First-principles data

a free-standing (112) film of 8 cation layers cut from tetragonal (P42/nmc) HfO2, indexed on a 3.6 × 3.6 × 5.2 Å cell, with 1 H2O taken up on each face per 36 Å² cell | one-shot HSE06 on r2SCAN+rVV10 orbitals and geometries (remark: not checked against measurements; it may have no barrier to the lower form; sensitive to the arrangement of H; only metastable; the k-mesh can miss a band edge) | ionisation energy on the higher-vacuum-level side: 8.35 eV | ionisation energy I measured to the lower of the slab's two vacuum levels: 8.16 eV | EA (higher-vacuum-level surface): 2.26 eV | χ (surface with lower E$_{vac}$): 2.08 eV | theoretical electronic band gap (counting any surface states): 6.09 eV
Pca2_1 ZrO$_{2}$ (001) slab in vacuum (6 cation layers), polar axis ∥ c, NH$_{3}$ coverage of 1 per 27 Å² cell on each face, face signs from as-cut P | one-shot HSE06 on r2SCAN+rVV10 orbitals and geometries (remark: not checked against measurements; the film left that phase as it relaxed, and what it became depends on the search; sensitive to the arrangement of H; the k-mesh can miss a band edge) | ionization potential E$_{vac}$ − E$_{VBM}$ at the positively polarized surface: 6.22 eV | ionisation potential at the negatively polarised face: 6.22 eV | depth of the conduction band minimum below the vacuum level of the positive polar face: 1.15 eV | electron affinity (EA) on the face with negative polarisation charge: 1.15 eV | theoretical electronic band gap (counting any surface states): 5.08 eV
unsupported (001) nanosheet comprising 5 cationic layers of m-Hf$_{0.5}$Zr$_{0.5}$O$_{2}$ (P21/c), clean surfaces, Hf and Zr occupying alternate lattice planes | one-shot HSE06 on r2SCAN+rVV10 orbitals and geometries (remark: not checked against measurements; the k-mesh can miss a band edge) | ionisation energy on the higher-vacuum-level side: 8.09 eV | ionisation energy I measured to the lower of the slab's two vacuum levels: 8.03 eV | EA (higher-vacuum-level surface): 2.96 eV | χ (surface with lower E$_{vac}$): 2.90 eV | theoretical electronic band gap (counting any surface states): 5.13 eV